Simulation summary

1. SnGaMo3Zr3 (R3, rhombohedral), external pressure of 6 GPa: RPBE computed bandgap energy 0.00 eV